DFT results

Formula & Symmetry & Method & Result \\
\hline
MnFeNiB & No. 82 & PBE & theoretical gap between filled and empty bands at the mesh's k-points, which can be wider than the band gap (0 if under 0.1 eV) 0.00 eV \\
Ba1 O8 Se2 Sr1 & P$\bar{3}$m1 & LDA & electron effective mass 0.49 electron masses \\
AlInSe3 & R3m & r²SCAN+D3(BJ) & formation energy -0.8 eV per atom \\
C$_8$H$_8$OSe$_2$ & No. 2 & PBEsol+D3(BJ) & theoretical band gap 1.8 eV \\